compound & symmetry & system & method & remark & result \\
\hline
polar orthorhombic (Pca21) ZrO$_{2}$ with Ti on 6.25% of the cation sites & - & (001) film, -2% biaxial strain, Zr$_{30}$Ti$_{2}$O$_{64}$ SQS cell, single domain, axis 1 = long axis, axis 3 ∥ P (fluorite reference) & r2SCAN & not checked against measurements & piezoelectric tensor element e33 -0.93 C/m2; piezoelectric tensor element e31 -1.59 C/m2; piezoelectric tensor element e32 -2.27 C/m2; piezoelectric tensor element e15 -0.21 C/m2; piezoelectric tensor element e24 0.89 C/m2 \\
amorphous phase of In-Ga-Zn-O with 3:1:2 cation stoichiometry & - & O atom (bonded to 2 In and 1 Zn; 2.41 Å from the defect) at interstitial H (charge -1; as a hydroxyl; nearest metals In at 2.6 Å, In at 2.6 Å, Ga at 2.7 Å, Zn at 2.8 Å and In at 3.1 Å) & r2SCAN & not checked against measurements; a learned potential made the glass; it may ionize in a larger cell; metals trap two of the electrons, and in HSE06 such forms are almost never as stable as charge +1; without the cell's charged background, about 0.2 eV higher per unit of positive charge; with the core hole its sign may differ & initial-state ΔBE(O 1s) vs. the O mean in the defect-free film -0.62 eV; initial-state contribution to the O 1s binding energy shift, referenced to the same atom with no defect present 0.12 eV \\
ZrHfO$_{4}$ & No. 7 & W substituting for Hf, spin magnetic moments of 2 and 3 μB in charge states 0 and -1, respectively & HSE06 & the host also self-traps holes; from an extrapolated curve; such barriers missed their lab check, and real ones can be far lower & Marcus barrier for hole capture in charge state -1 2.19 eV \\
H-covered pseudomorphic Si$_{0.25}$Ge$_{0.75}$(001)-2×1 with the in-plane lattice of Si, film strain −3.0% & - & reaction H* + H* → H2(g) (recombinative desorption) at the two atoms of one dimer (Si-H and Si-H), slab model with a 2.36 nm² lateral cell & transition-state theory on HSE06-D3(BJ)//r²SCAN+rVV10 & r2SCAN+rVV10 missed its lab check on barriers; one random arrangement of the alloy & log10 of the rate constant in s⁻¹ at 300 °C -9.1; log10 of the rate constant in s⁻¹ at 400 °C -5.7; log10 of the rate constant in s⁻¹ at 500 °C -3.2 \\
ZnSe & No. 216 & extrinsic Frank partial, 1/3⟨111⟩ partial dislocation, line along ⟨110⟩, fault in the (111) plane, core configuration of lowest energy found, periodic dipoles with 20 Å between cores & HSE06 on r²SCAN geometries & not checked against measurements & average line energy of the Se- and Zn-terminated dislocation cores, sum of core, elastic strain and fault terms 0.909 eV/Å \\
O vacancy in amorphous In–Ga–Zn–O with a cation ratio In:Ga:Zn of 1:1:4 & - & 156-atom model no. 6 & HISS + transition-state theory with r²SCAN prefactors & a learned potential made the glass; not checked against measurements; corrected for the glass's own relaxation & log D (base 10, D in cm²/s) for the +2 charge state at 100 °C -28.2; log D (base 10, D in cm²/s) for the +2 charge state at 200 °C -22.7; log D (base 10, D in cm²/s) for the +2 charge state at 300 °C -19.1; log D (base 10, D in cm²/s) for the +2 charge state at 400 °C -16.5 \\
Ga$_{7}$Pd$_{3}$ & No. 229 & r2SCAN-relaxed structure & PBEsol & - & Fermi velocity averaged over the Fermi surface 9.19 ×10⁵ m/s \\
V_O with added S near the a-Al$_{2}$O$_{3}$/a-InGaZnO$_{4}$ interface & - & 0.4 Å into the a-Al$_{2}$O$_{3}$ from interface 2 & TASK & one site in one model; the glass itself may hold the carrier; includes a wider rearrangement of the stack; its depth differs with its charge; the same calculation in HSE06 missed its lab check & (+4/+2) charge transition level above the a-InGaZnO$_{4}$ VBM 0.28 eV \\
amorphous Si3N4 with 4.3 NH2 and 4.3 NH per nm² & - & reaction N-H* + Mo(NMe2)4 → N-Mo(NMe2)3* + HNMe2 (Mo(NMe2)4 = tetrakis(dimethylamido)molybdenum) at a full inhibitor layer of acetylacetone (enol) (bound by Hacac + NH2* → C5H7O2* + NH3; 3.4 per nm²), less one molecule per cell,, 1.16 nm² cell & r²SCAN+rVV10 & one patch of a glass that a learned potential made; the slab has a lower form & transition-state Bader charge of the reacting Mo atom 1.93 e \\
clean Si0.5Ge0.5(001)-2×1 & - & band of the bend of SiH bonded to Ge and two Si (2 modes per cell) at the reacting site after the step AsH3(g) → AsH2* + H* (at the two atoms of one dimer (bare Si and bare Si)), computational cell 2.5 nm² in area & rev-vdW-DF2 & not checked against measurements; the product may have lower forms & IR intensity per cell from the dynamic dipole normal to the surface 0.1 km/mol \\
adsorbate-free β-Ga$_{2}$O$_{3}$(010) & - & C atom (in C5HF6O2; bonded to 3 F and C; C-F 1.31 to 1.42 Å, C-C 1.57 Å) of reacted hexafluoroacetylacetone (enol) (split into C5HF6O2 (on Ga and O) and H (on O)), 0.73 nm⁻² coverage & r²SCAN ΔSCF on r²SCAN+rVV10 geometries & its lab check passed, but had no case like this; the surface is metastable, as it has a lower form; other products may be lower; less sure, as electrons probably drifted into a level that the hole pulls down & C 1s core-electron binding energy (CEBE) from the adsorbate-free substrate's vacuum level on a scale anchored to one measured line 298.13 eV \\
the gas-phase ion-pair formation e⁻ + GaH2 → GaH⁺ + H⁻ + e⁻ & - & - & ωB97M-V//ωB97X-D3(BJ) & not checked against measurements & thermodynamic threshold (T = 0 K) 9.31 eV \\
elementary step cyclo[CCH(O)CHCHCHCH$_{2}$]* + O* -> cyclo[CCH(O)CHCHCHCH]* + OH* on the Rh(211) surface & - & - & r²SCAN+rVV10//rev-vdW-DF2 & the same calculation in rev-vdW-DF2 missed its lab check; the slab's lower magnetic state isn't used & activation energy relative to the separately adsorbed reactants 1.43 eV \\
the aqueous conversion of [FeF2(H2O)4] (octahedral, quintet) to [FeF2(H2O)3] (square pyramidal, quintet) & - & balanced by liquid water & r²SCAN-D4/SMD//B3LYP-D4 with no outer waters & not checked against measurements & standard Gibbs free energy change at 25 °C 3.1 kJ mol⁻¹ \\
Al$_{2}$Pt & No. 225 & N bound to the Pt vacancy & RPBE on rescaled r²SCAN geometries & not checked against measurements; a lower, broken-up form of the interstitial isn't counted & log₁₀(N$_{vac}$/N$_{host}$) for a trapped N fraction of 0.5 at T = 100 °C -33.0; log₁₀(N$_{vac}$/N$_{host}$) for a trapped N fraction of 0.5 at T = 400 °C -18.6; log₁₀(N$_{vac}$/N$_{host}$) for a trapped N fraction of 0.5 at T = 800 °C -11.9 \\
cristobalite-like GeSe$_{2}$ & No. 122 & Ti substituting for Ge & r²SCAN+rVV10 with HSE06 band edges & a charge may not be stable; such peaks were too low in GaN; this method missed its lab check on levels & E$_{em}$ (radiative h⁺ capture, initial charge -1) 1.53 eV \\
α-quartz SiO2(10-10) with 7.6 vicinal silanols per nm² & - & etch step (*O)3Si(OH) + HF(g) + HF(g) → (*O)3SiF + HF(g) + H2O(g) (HF replacing OH, with a second HF as the proton's relay), simulation box with 1.31 nm² in-plane area & RPBE//r²SCAN+rVV10 & r2SCAN+rVV10 missed its lab check on barriers & forward barrier from the adsorbed state 1.43 eV; transition-state energy relative to the separated reactants 0.75 eV; ΔE‡_rev (adsorbed products → TS) 1.25 eV; overall barrier height (greatest energy of any state above any preceding one, desorption steps included) 1.52 eV \\
the gas-phase reaction BMe2(NMe2) → BMe2 + NMe2 & - & - & PBE0-D3(BJ) & not checked against measurements & bond dissociation enthalpy at 298 K 497.4 kJ mol⁻¹; entropy of reaction, ΔS$_{rxn}$ (T = 298 K, P = 1 bar) 199 J/(mol K) \\
amorphous In-Ga-Zn oxide (In:Ga:Zn = 2:1:1) & - & Zn atom (neighbours O at 1.93, 1.95, 2.01 and 2.17 Å; nearest metal In at 2.97 Å; 2.18 Å from the defect) at an O vacancy (charge +1; the missing O was bonded to 3 In and 1 Zn; nearest metals In at 2.1 Å, Zn at 2.2 Å, In at 2.3 Å, In at 2.5 Å and Ga at 3.3 Å) & LAK on r²SCAN geometries & not checked against measurements; a learned potential made the glass; it may ionize in a larger cell; the isotropic part lacks core polarization; this form is never the stable one in HSE06 & isotropic ⁶⁷Zn hyperfine coupling constant 32.1 MHz; ⁶⁷Zn hyperfine coupling A$_{xx}$ (smallest-magnitude principal value) 30.3 MHz; intermediate-magnitude principal value of the ⁶⁷Zn hyperfine tensor 30.6 MHz; ⁶⁷Zn hyperfine principal value (largest in magnitude) 35.2 MHz \\
ferroelectric LiNbO3 & R3c & La on Li's site & HSE06 & the carriers may be the host's own; a charge may not be stable; a further charge may be stable & most positive stable charge 3 e \\
the fcc Cu(111) / CsCl-type OsSi(110) junction & - & listed from the bottom up, matched at 18:8 surface cells, strained by up to 1.5%, close-packed rows parallel & r2SCAN & an idealized interface & net Bader charge per unit area of the lower Cu 0.2 e/nm²; net charge per unit area of the upper OsSi from Bader analysis -0.2 e/nm² \\
orthorhombic Pca2_1 Hf$_{0.5}$Zr$_{0.5}$O$_{2}$ with Gd and Ge on 6.25% and 3.12% of the cation sites and compensating V_O on 1.56% of the O sites & - & at zero stress, one Zr$_{15}$Hf$_{14}$Gd$_{2}$GeO$_{63}$ SQS realization, spatially uniform switching, roles of polar and spacer layers exchanged & HSE06 on r²SCAN+rVV10 geometries & not checked against measurements & polarisation switching barrier 34.1 meV per formula unit \\
SiC & No. 186 & polytype 4H, tensile axis [0001], other σ$_{ij}$ = 0 & r2SCAN & - & true stress in tension at 15% strain 48.3 GPa; true stress in tension at 16.2% strain 47.8 GPa; true stress in tension at 17.5% strain 46.5 GPa \\
gaseous Ge(iPr)Cl3 & - & name: trichloro(isopropyl)germane & ωB97M-V without VV10//ωB97X-D3(BJ) & - & total dipole moment 3.11 D \\
Si$_{36}$F$_{8}$O$_{68}$ model of FSG (SiOF) containing 7 atom % F & - & one Ar atom, bottleneck of one cell, ring atoms: 8 Si and 8 O, center to nearest atom of unperturbed glass: 1.76 Å, shortest contact: 2.62 Å for Ar–F & r²SCAN+rVV10 & the glass is a bond-switching model & jump distance 3.9 angstrom; largest net host-atom displacement for the hop across the barrier 1.0 angstrom; E$_{TS}$ − E(shallower site) for that single hop at coarser settings 0.07 eV; migration energy E$_{m}$ for that individual jump from its deeper side, computed with coarser settings 1.12 eV \\
elementary step *AlH → *Al + *H on Mo(110) & - & - & harmonic transition-state theory on rev-vdW-DF2 & this method missed its lab check on barriers & 200 °C forward rate constant, log10(k/s⁻¹) 11.4; 300 °C forward rate constant, log10(k/s⁻¹) 11.7; 400 °C forward rate constant, log10(k/s⁻¹) 11.9; log10 of the reverse rate coefficient in s⁻¹ per surface site at 300 °C, for unit coverages of the reacting species 9.1 \\
gaseous Si(iBu)F2 & - & name: difluoro(isobutyl)silicon & ωB97X-D3(BJ) & - & Hirshfeld charge on Si 0.41 e; Hirshfeld charge on the isobutyl ligand 0.00 e; Hirshfeld charge q(F) per atom -0.20 e; Hirshfeld spin density on Si 0.71; Hirshfeld spin population on the isobutyl ligand 0.17; unpaired spin population on each fluorine from Hirshfeld analysis 0.06 \\
Hf(CH$_{3}$O)$_{4}$ + Si$_{2}$H$_{6}$ → Hf(CH$_{3}$O)$_{3}$(SiH$_{3}$) + SiH$_{3}$OCH$_{3}$ (silylation, gas phase) & - & - & transition-state theory with Eckart tunneling on PBE0-D3(BJ)//ωB97X-D3(BJ) & not checked against measurements & log10 rate constant (cm3 molecule-1 s-1, 100 °C, high-P limit) -26.2; log10 rate constant (cm3 molecule-1 s-1, 200 °C, high-P limit) -23.7; log10 rate constant (cm3 molecule-1 s-1, 300 °C, high-P limit) -22.1; log10 rate constant (cm3 molecule-1 s-1, 400 °C, high-P limit) -20.9 \\
antiparallel BL HfSe$_{2}$ in the AbC AcB → AbC BaC sliding transition & - & under +2% biaxial strain, stacking listed bottom to top, anions in uppercase & optB86b-vdW & the same calculation in r2SCAN+rVV10 missed its lab check; sensitive to the choice of valence shells & Frenkel–Kontorova soliton width for a shear wall 4.37 nm \\
SiO$_{2}$/GaN stack with interfaces on the polar GaN faces & - & N atom (bonded to 4 Ga at 1.94 to 2.05 Å; 2.0 Å from the defect's centre; 1.2 Å into the GaN from the interface at the Ga face (0001) of GaN) at a Ga dangling bond (backed by three N) (charge 0; spin moment 1 μB; 0.6 Å into the GaN from the interface at the Ga face (0001) of GaN) in a stack & PBEsol ΔSCF on HSE06 geometries & atoms' shifts narrowly missed their lab check; one small model of the interface; the mean of any spin-split line & E$_{B}$(N 1s) − ⟨E$_{B}$⟩(N 1s inside defect-free GaN) 0.10 eV \\
gaseous GeHF2 & - & name: difluorogermyl radical & ωB97M-V//ωB97X-D3(BJ) & not checked against measurements & vertical ionization energy 10.19 eV; IP_ad 8.96 eV; electron affinity at the fixed neutral geometry 1.96 eV; EA (adiabatic) 2.66 eV; vertical detachment energy of the anion 3.10 eV \\
bulk InP (F-43m) in which 3.7% of the phosphorus sites are occupied by tellurium (impurity density 7.3×10²⁰ cm⁻³) & - & neutral dopants in a periodic supercell, lattice constants fixed at the undoped r2SCAN+rVV10 values, without SOC & HSE06 on r²SCAN geometries & this method missed its lab check; the sampled k-points may miss some valleys & optical bandgap increase of the undoped host with as many excess electrons in a homogeneous neutralizing background 1.085 eV; m*$_{e}$,opt of the undoped host at matched carrier density with jellium compensation 0.271 m0; unscreened plasma energy ħω_p of the undoped host at the same electron density in jellium 1.92 eV \\